Simulation summary

Within r²SCAN+rVV10, tetragonal CuAlSn2P4 (space group I-4) is found to have a volume of 21.8 Å³ per atom.
tetragonal zirconium silicon telluride (space group P4/nmm) was studied in r²SCAN, where its share of sunlight that a flat surface absorbs equals 58 %, its plasmonic quality −ε1/ε2 at 633 nm equals 0.00, its reflectance at 633 nm equals 36 %, its transmittance of daylight through a film 10 nm thick equals 38 % and its contrast of the reflectance between polarisations at 633 nm equals 0 points.
monoclinic LuY(BO3)2 (space group P2/c) was studied in r²SCAN, where its formation energy equals -3.33 eV per atom.
Within r²SCAN, BaZnIn3 (space group I4mm) is found to have a resistivity at 300 K of a square wire 8 nm wide in r2SCAN of 36.2 μΩ cm.